DFT results

Crystal; Space group; System; Functional; Calculated energy band gap [eV]
TaCu2TlS4; Ama2; ε_biax = -2.4% in the (001) plane; DFT-PBEsol; 1.38